Simulation summary

* product complex of the gas-phase protolysis Ir(cod)Cp + N2H4 → Ir(NH2NH)(cod) + CpH, singlet; cod: 1,5-cyclooctadiene: PBE0-D3(BJ)//ωB97X-D3(BJ) (remark: not checked against measurements) enthalpy at 298 K relative to the separated reactants 66.8 kJ/mol
* amorphous Ga-Zn oxide (Ga:Zn = 1:5), Zn atom (neighbours O at 1.90, 1.92, 1.92 and 2.03 Å; nearest metal Zn at 2.88 Å; 2.3 Å from the defect) at interstitial H (charge +1; as a hydroxyl; nearest metals Zn at 2.3 Å, Zn at 2.3 Å, Zn at 2.4 Å, Zn at 2.6 Å and Zn at 2.9 Å): r2SCAN ΔSCF (remark: not checked against measurements; a learned potential made the glass; without the cell's charged background, about 0.2 eV higher per unit of positive charge) core-level Zn 2p binding-energy shift (relative to its element's mean in the defect-free film) -0.22 eV
* an O vacancy near the interface of amorphous HfO2 on amorphous Al2O3, 0.9 Å into the amorphous Al2O3 from interface 1: HSE06 (remark: one site in one model; a metastable level; this method missed its lab check) transition level above valence band of amorphous HfO2 (+1/0) 3.37 eV
* volume diffusion of phosphorus in rhodium: PBEsol (remark: the same calculation in r2SCAN missed its lab check) energy of the substitutional P above the most stable state of P there 0.00 eV, energy of the pair of substitutional P and a vacancy on Rh sites above the most stable state of P there 1.72 eV, energy of the P interstitial or interstitialcy above the most stable state of P there 1.43 eV
* amorphous Ga2O3, Ga atom (with a share of the trapped electrons; neighbours O at 1.91, 2.03, 2.05 and 2.19 Å; nearest metal Ga at 2.51 Å; 1.6 Å from the defect) at an O vacancy (charge 0; the missing O was bonded to 3 Ga; nearest metals Ga at 1.6 Å, Ga at 1.6 Å, Ga at 2.7 Å, Ga at 3.1 Å and Ga at 3.6 Å): r2SCAN (remark: not checked against measurements; a learned potential made the glass; with the core hole its sign may differ) initial-state Ga 1s binding-energy shift (relative to its element's mean in the defect-free film) 0.02 eV, initial-state Ga 1s binding-energy shift (relative to the same atom without the defect) -0.13 eV
* reaction Mo(N(CH3)2)4* + H* → Mo(N(CH3)2)3* + HN(CH3)2* on Si-terminated hexagonal MoSi2(10-11): rev-vdW-DF2 (remark: this method puts whole depositions too far uphill) reaction energy (each species adsorbed separately) -1.23 eV
* TaN (tantalum nitride) (Fm-3m), suspended (100)-oriented film, 2.2 nm in thickness,, thickness of 10 atomic planes: PBEsol on rescaled r2SCAN geometries (remark: this method missed its lab check on elements' work functions) work function 3.24 eV
* the reaction H2O* → OH* + H* on Mo(321) precovered with 6.3 I per nm², 1.11 nm² cell: harmonic transition-state theory on rev-vdW-DF2 (remark: this method missed its lab check on clean surfaces' barriers) log10 of the forward rate constant in s⁻¹ (200 °C) 9.5, log10 of the forward rate constant in s⁻¹ (300 °C) 10.0, log10 of the forward rate constant in s⁻¹ (400 °C) 10.4, log10 of the backward rate constant in s⁻¹ (300 °C, per site at unit coverages) -0.3
* nitrided SiO2 on Si0.75Ge0.25(110) coherently strained to Si, Si dangling bond (backed by two Si and one Ge) (charge 0; spin moment 1 μB; 1.0 Å into the Si0.75Ge0.25 from the interface; nearest its centre are Si at 0.0 Å, Si at 2.3 Å and Si at 2.3 Å) in a stack: PBEsol on HSE06 geometries (remark: atoms' shifts narrowly missed their lab check; one small model of the interface) initial-state Si 2p binding-energy shift caused by the defect (one atom 0.0 Å from the defect's centre) 0.10 eV, initial-state Si 2p binding-energy shift caused by the defect (one atom 2.3 Å from the defect's centre, the lower in value of 2 sorts there) -0.01 eV, initial-state Si 2p binding-energy shift caused by the defect (one atom 2.3 Å from the defect's centre, the higher in value of 2 sorts there) 0.05 eV, initial-state Ge 2p binding-energy shift caused by the defect (one atom 2.4 Å from the defect's centre) -0.02 eV, initial-state O 1s binding-energy shift caused by the defect (one atom 3.2 Å from the defect's centre) -0.02 eV, initial-state O 1s binding-energy shift caused by the defect (one atom 3.4 Å from the defect's centre) 0.01 eV
* Cu2O (cuprous oxide) (Pn-3m), N on the O site next to N on the O site (N(O)–N(O)), most stable geometry for each charge state: r2SCAN (remark: not checked against measurements) relaxation volume (charge -1, Fermi level at the valence band top) -2.9 Å³, relaxation volume (charge -1, Fermi level at the conduction band bottom) -5.8 Å³
* ordered Hf0.5Zr0.5O2 (Cmmm), Rh on the Hf site (Rh(Hf)): r2SCAN with HSE06 band edges (remark: such peaks were too low in GaN) emission peak if radiative (electron capture at charge 0) 2.62 eV
* a-InGaZnO (In:Ga:Zn = 5:1:3), O atom (bonded to 1 Ga and 3 Zn; 3.07 Å from the defect) at an O vacancy holding one H (charge -1; as H on metal; the missing O was bonded to 1 In, 1 Ga and 1 Zn; nearest metals Zn at 1.5 Å, In at 2.1 Å, Ga at 2.5 Å, Zn at 3.3 Å and Zn at 3.4 Å): HSE06 on r2SCAN geometries (remark: such values missed their lab check; a learned potential made the glass; it may ionize in a larger cell; metals trap two of the electrons, and in HSE06 such forms are almost never as stable as charge +1) quadrupole coupling C_Q of ¹⁷O 2.88 MHz
* Pd2Si (palladium silicide) (P-62m), vacancy-mediated migration of Cd, on the Pd sublattice, in a pair with one Pd vacancy: PBEsol on r2SCAN geometries (remark: not checked against measurements) solute-vacancy binding energy (positive if they attract) 0.10 eV
* amorphous GaZnO_x (Ga/Zn = 2/1), O atom (bonded to 2 Ga and 1 Zn; 2.56 Å from the defect) at an O vacancy with one H 2.8 Å away (charge -1; as H on metal; the missing O was bonded to 2 Ga and 1 Zn; the metals nearest to the vacant site are Ga at 1.5 Å, Ga at 1.5 Å, Zn at 2.6 Å, Ga at 3.5 Å and Zn at 3.5 Å): HSE06 on r2SCAN geometries (remark: such values missed their lab check; a learned potential made the glass; metals trap two of the electrons) quadrupole coupling C_Q of ¹⁷O 5.11 MHz
* alpha-beryllium oxide, Li on the Be site next to H at an interstitial site (Li(Be)–H(i)), most stable geometry for each charge state: DD-r2SCAN (remark: not checked against measurements) transition level above valence band (+1/0) 1.27 eV, pressure coefficient of the transition level's height above the valence band (+1/0) -2 meV/GPa, pressure coefficient of the transition level's depth below the conduction band (+1/0) 53 meV/GPa
* dissociation of adsorbed N2H4 into adsorbed NH2NH and H on CO-precovered Ir(111) (7.8 CO per nm²), slab area 1.03 × 10⁻¹⁴ cm² per cell: r2SCAN+rVV10//rev-vdW-DF2 (remark: the same calculation in rev-vdW-DF2 missed its lab check on clean surfaces' barriers; the layer rearranges into a higher form than its reference, and a lower one may exist) activation barrier from the adsorbed reactant 0.86 eV, reverse activation barrier from the separately adsorbed products 1.00 eV, energy of the transition state less that on the clean surface, both relative to the gas 0.37 eV
* NbSi2 (P6222), C40 structure, in tension along [2-1-10], other stresses relaxed: PBEsol (remark: the same calculation in r2SCAN missed its lab check) ideal tensile strength (first peak of the true stress) 30.2 GPa
* SiO2(101) surface (α-cristobalite) bearing 4.9 OH/nm² as single silanols, reaction O-AlH2(NEtMe2)* + O3 → O-AlH(NEtMe2)(OOOH)* (oxidant's insertion; following O-H* + AlH3(NEtMe2) → O-AlH2(NEtMe2)* + H2; the grafted Al is bonded to one O of the surface), slab model with a 1.63 nm² lateral cell: r2SCAN+rVV10 zero-point correction to the adsorption energy before reaction 0.02 eV, zero-point correction to the reaction energy (from the separated reactants to the product) 0.21 eV
* a-InGaZnO (In:Ga:Zn = 2:1:3), Zn atom (neighbours O at 2.01, 2.01, 2.04, 2.11 and 2.16 Å; nearest metal Zn at 2.92 Å; 2.62 Å from the defect) at interstitial H (charge +1; as a hydroxyl; nearest metals Zn at 2.3 Å, Zn at 2.5 Å, Zn at 2.5 Å, Zn at 2.6 Å and Ga at 2.8 Å): r2SCAN (remark: not checked against measurements; a learned potential made the glass; without the cell's charged background, about 0.2 eV higher per unit of positive charge; with the core hole its sign may differ) initial-state Zn 1s binding-energy shift (relative to its element's mean in the defect-free film) -0.23 eV, initial-state Zn 1s binding-energy shift (relative to the same atom without the defect) 0.35 eV
* WC (P-6m2), WC-type structure, in shear on (11-22) along [-1-123], other stresses relaxed: r2SCAN distance between the W-C neighbours that the load stretches most (at 17.5% shear strain) 2.244 Å, distance between the W-C neighbours that the load stretches most (at 21% shear strain) 2.272 Å, distance between the W-C neighbours that the load stretches most (at 24.5% shear strain) 2.308 Å, distance between the W-C neighbours that the load stretches most (at 28% shear strain) 2.359 Å, distance between the W-C neighbours that the load stretches most (at 31.5% shear strain) 2.414 Å
* α-In2Se3-type In2S3 bilayer with the fourfold sides facing outward, sliding AbBcA BaCcB → AbBcA CbAaC, -4% in-plane biaxial strain, sites labeled bottom to top, uppercase for anions and lowercase for cations: rev-vdW-DF2 (remark: the same calculation in r2SCAN+rVV10 missed its lab check; a layer's own planes slip at some shifts, so it may keep its form only by symmetry) width of a shear domain wall (Frenkel-Kontorova model) 3.73 nm
* freestanding ZrO2 membrane with (101) faces and 6 cation layers, derived from the tetragonal P42/nmc polymorph, indexed on a 3.6 × 3.6 × 5.2 Å cell, with 2 H2O taken up on each face, doped with 1 Ti for Zr per 45 Å² cell, dopants in the outermost cation layer: r2SCAN+rVV10 (remark: not checked against measurements) solution energy (taking up rutile TiO2 and giving off monoclinic ZrO2) -0.138 eV per Ti
* a C vacancy near the interface of SiO2 on 4H-SiC(1-100), 2.1 Å into the 4H-SiC from interface 2, at a site bonded to 4 Si: TASK (remark: one site in one model; the same calculation in HSE06 missed its lab check) effective correlation energy U (charge -1) 0.14 eV
* TiSi2 (Fddd), randomly placed Sb atoms on Si sites, 2.9 per 100 lattice sites, or 4% of the Si sites, atoms at rest, averaged over directions: PBEsol + Kubo-Greenwood (remark: the extrapolation to zero broadening is over 20% unsure; may be somewhat high, as the method gives the perfect crystal a resistivity too) residual resistivity 4.9 μΩ cm, residual resistivity per defect concentration 1.7 μΩ cm per % of sites
* gaseous As(NH2)(NHtBu)2, name: aminobis(tert-butylamino)arsine: ωB97M-V//ωB97X-D3(BJ) N 2p share of the orbital emptied by vertical ionization 64 %, As 4p share of the orbital emptied by vertical ionization 17 %, As 4s share of the orbital emptied by vertical ionization 7 %, C 2p share of the orbital emptied by vertical ionization 7 %, root-mean-square radius of the orbital emptied by vertical ionization 2.1 Å
* InF3 (01-12) surface, ligand transfer F* + AlCl(CH3)2 → Cl* + AlF(CH3)2, which hands Cl to a top In atom (originally bonded to 6 F; already with 1 Cl in place of as many F), periodic surface cell, 1.17 nm² in area: rev-vdW-DF2//r2SCAN+rVV10 (remark: not checked against measurements; other bonds change too) reaction energy (from the separated reactants to the separated products) -0.28 eV, reaction energy (from the separated reactants to the adsorbed products, before desorption) -2.26 eV, desorption energy of the gaseous product 1.99 eV
* monoclinic hafnium oxide, Ti on the Hf site next to N at an interstitial site (Ti(Hf)–N(i)), total magnetic moment 1 μB for q = +2 and 0 μB for q = +1: DD-r2SCAN (remark: a lower electronic state was found; the host also self-traps holes; such values missed their lab check) vertical emission energy if radiative (hole capture at charge +1) 0.48 eV, vertical photoionization energy (hole release from charge +2) 4.75 eV
* wurtzite Al0.67Sc0.33N(0001) film sandwiched between Ti-terminated TiN(111) electrodes under short-circuit conditions, 8 cation planes thick, ordered alloy with zigzag chains of the rarer cation, rock-salt TiN strained to fit the film, single domain, with Ga in place of all the outermost cations at its top interface, polarized away from the top interface: RPBE on r2SCAN+rVV10 geometries (remark: the same calculation in HSE06 missed its lab check; the electrode is strained by up to 5.6%; an interface reacted; carriers spilled into the film in r2SCAN+rVV10, so barriers and fields reflect a pinned band edge, not the interface) electron barrier (interface that the polarization points away from) -0.72 eV, electron barrier (interface that the polarization points toward) 1.74 eV, hole barrier (interface that the polarization points away from) 3.98 eV, hole barrier (interface that the polarization points toward) 1.52 eV
* Ti2AlN (P63/mmc), Cl bound to the Al vacancy: r2SCAN (remark: not checked against measurements) log10 of the vacancies per host atom needed to trap half of the Cl (100 °C) -51.5, log10 of the vacancies per host atom needed to trap half of the Cl (400 °C) -29.1, log10 of the vacancies per host atom needed to trap half of the Cl (800 °C) -18.7
* Ni (nickel) (Fm-3m), under uniaxial tension along [100], all other stress components relaxed: PBEsol (remark: past the first instability in PBEsol) strain energy (at 15% tensile strain) 133.3 meV/atom, strain energy (at 17.5% tensile strain) 176.0 meV/atom, strain energy (at 20% tensile strain) 222.5 meV/atom, strain energy (at 22.5% tensile strain) 272.2 meV/atom, strain energy (at 25% tensile strain) 324.9 meV/atom, strain energy (at 27.5% tensile strain) 379.8 meV/atom
* InGaZnO4 (P2/m), Al on Zn's site next to Li on Zn's site, with its cations ordered, net spin 1 μB at charge +1 and 0 μB at charge 0: HISS (remark: this method missed its lab check) transition level above valence band (+1/0) 0.80 eV, transition level below conduction band (+1/0) 3.24 eV
* protonolysis channel of the gas-phase TaI5 + HN(CH3)2 reaction leading to Ta(N(CH3)2)I4 + HI: PW6B95-D3(BJ)//ωB97X-D3(BJ) (remark: the same calculation in ωB97M-V missed its lab check on activation energies; part of the path wasn't followed, so the barrier may be higher) transition-state enthalpy at 298 K (relative to the separated reactants, singlet path, step 1 of 2) 18.3 kJ/mol